Computed values

crystal, symmetry, theory, remark, energy of formation [eV/atom]
Cu2Ge2PBi3, C2, PBEsol, -, 0.2
FeIr3Ga4, Im-3m, BEEF-vdW, -, -0.3
Ir1 Mo1 Nb2 O8, No. 44, HSE06, doubtful: it includes the strain energy of another functional's geometry, -2.1
S1 Se7 Sn3 Zr1, No. 156, r2SCAN+D3(BJ)-ATM+SOC, -, -0.7
Ir2 Ni1 W3, No. 123, r2SCAN+rVV10, -, -0.1
Co2PtCu2Al3, Pmm2, r²SCAN, doubtful: it includes the strain energy of another functional's geometry, -0.4
InCuPbS3, Cmcm, PBEsol, -, -0.4
Co4 Ni3 Pd3, No. 156, r²SCAN, doubtful: it includes the strain energy of another functional's geometry, 0.1
CuGeNS, R3m, LDA, -, 0.6
Ba1 O3 Sr2, No. 12, HSE06, -, -2.7
Hg1 Se7 Te1 Zn7, No. 156, r²SCAN, -, -0.7
H6 In1 La1, No. 166, optB86b-vdW, -, 0.0
Ru2 W1 Zn1, No. 225, HSE06, -, -0.3
Hg1 K1 Rb1 Sb1, No. 186, r²SCAN, -, -0.4
Ag4 Hf1 Sc5, No. 123, AM05, doubtful: it includes the strain energy of another functional's geometry, -0.2
Co1 Cu1 Rb1 Te2, No. 119, PBEsol, -, -0.3